Computed values

BCl(ads) on W(110)
functional: rev-vdW-DF2
remark: this method missed its lab check
ΔE_form with BH3, HCl and H2 gases as the energy reference: -2.63 eV

N-for-O substitution in amorphous In-Ga oxide with 2 In to every 1 Ga, at an O site originally bonded to Ga at 1.85 Å, In at 2.17 Å, In at 2.18 Å, Ga at 2.23 Å, Fermi level at the conduction band minimum, against ½N2 and ½O2
functional: HSE06
remark: a learned potential made the glass; not checked against measurements, and a related check on crystals missed; one site in one model
E_f (q = +1): 5.19 eV
E_f (q = -1): 3.95 eV

adsorbed AlH(acac) on the copper (111) surface, acac: acetylacetonate
functional: rev-vdW-DF2
remark: this method missed its lab check
reaction energy to form it from solid aluminum and gaseous CH4, H2O and H2: 2.76 eV

interstitially incorporated N2 molecule in amorphous-phase InGaZnO4, at the edge of a void, where it stays intact as N2 at net charge 0, neither N attached to a metal, electron chemical potential at the CBM, N2 gas reservoir
functional: HISS
remark: a learned potential made the glass; not checked against measurements; without dispersion; one site in one model; includes a lasting rearrangement of the glass
E_f (q = 0): 1.12 eV

CH3N(CH2)CHCHN(CH2)CH2 on Ni-terminated δ-Ni2Si(100), axes b < a < c
functional: RPBE//rev-vdW-DF2
remark: the same calculation in rev-vdW-DF2 missed its lab check
ΔE_form with CH4, NH3 and H2 gases as the energy reference: 9.00 eV

Mo(HN(CH3)2)(N(CH3)2)2(NH) adsorbed on Mo/N-terminated β-Mo2N(001)
functional: rev-vdW-DF2
remark: this method missed its lab check
reaction energy to form it from solid molybdenum and gaseous CH4, NH3 and H2: 2.19 eV

vacant N site near the interface of SiO2 on Si3N4, 3.6 Å into the amorphous Si3N4 from interface 2, site bonded to 3 Si, EF at the VBM of amorphous Si3N4, vs. N2 molecules
functional: r²SCAN
remark: one site in one model; not converged with the cell's size; not checked against measurements
E_f (q = +1): 2.98 eV

fluorine incorporated in place of oxygen in an amorphous oxide of In, Ga and Zn in the atomic ratio 5:1:3, O site originally coordinated by Ga (1.88 Å) and three In (2.16, 2.18, 2.23 Å), EF at the CBM, referenced to ½F2 and ½O2
functional: r²SCAN
remark: a learned potential made the glass; not checked against measurements; one site in one model
E_f (q = +1): -1.52 eV

incoming H atom adsorbed on Rh(111) with 9.9 O per nm² already on the surface, slab area 1.01 × 10⁻¹⁴ cm² per cell
functional: r2SCAN+rVV10//rev-vdW-DF2
remark: the same calculation in rev-vdW-DF2 missed its lab check on clean surfaces; the search may have missed a lower arrangement of the layer; the slab's lower magnetic state isn't used
energy of formation from H2(g): -0.16 eV
adsorption energy relative to that on the clean surface (positive = destabilized): 0.47 eV

Al(C2H5)3F adsorbed on Al-terminated RuAl(100)
functional: r2SCAN+rVV10//rev-vdW-DF2
remark: the same calculation in rev-vdW-DF2 missed its lab check; some starts fell apart, so it may be short-lived
reaction energy to form it from solid aluminum and gaseous CH4, HF and H2: 0.89 eV

SiH3 adsorbed on Si-terminated tetragonal MoSi2(112) precovered with 4.0 N(CH3)2 per nm², slab area 1.24 × 10⁻¹⁴ cm² per cell
functional: r2SCAN+rVV10//rev-vdW-DF2
remark: the same calculation in rev-vdW-DF2 missed its lab check on clean surfaces; an adsorbed state may be short-lived
formation energy with SiH4(g) and H2(g) as reference states: -0.36 eV
adsorption energy relative to that on the clean surface (positive = destabilized): 0.49 eV

SiFN(CH3)2 on Si-terminated C54-TiSi2(111)
functional: optB88-vdW//rev-vdW-DF2
remark: the same calculation in rev-vdW-DF2 missed its lab check
ΔE_form against gas-phase CH4, NH3, SiH4, HF and H2: -0.42 eV

near-interfacial H_i defect in a heterostructure of HfO2/SiO2 on Si0.75Ge0.25(001) epitaxially strained to Si, 1.6 Å into the amorphous SiO2 from interface 4, the lower (001) face of Si0.75Ge0.25 against SiO2, bonded to 1 O at charge +1, bonded to 1 Si at charge -1, Fermi level at the VBM of Si0.75Ge0.25, against H2 molecules
functional: HISS
remark: one site in one model; probably a metastable form; the H stays a proton, with its electrons on the stack's own atoms; not checked against measurements
E_f (q = 0): 1.77 eV

peroxy linkage formed by self-trapped holes (charge state +2) in an amorphous oxide of In and Ga in the atomic ratio 1:2, on atoms within a few Å of an O site at the VBM, initially bonded to Ga (1.87 Å), In (2.02 Å) and In (2.05 Å), EF at the CBM, relative to the pristine film
functional: r²SCAN
remark: a learned potential made the glass; not checked against measurements, and a related check on crystals missed; one site in one model
E_f (q = +2): 2.63 eV

Ta(NH3)Br adsorbed on the nitrogen-terminated (10-11) face of epsilon-phase TaN
functional: RPBE//rev-vdW-DF2
remark: the same calculation in rev-vdW-DF2 missed its lab check
reaction energy to form it from solid tantalum and gaseous HBr, NH3 and H2: -1.95 eV

adsorbed CHCCC on Al-terminated θ-CuAl2(001)
functional: rev-vdW-DF2
remark: this method missed its lab check
formation energy with CH4(g) and H2(g) as reference states: 6.11 eV